DFT results

| formula | symmetry | functional | theoretical E_g [eV] |
|---|---|---|---|
| W₇TeO₂₄ | P1 | HSE06 | 3.21 |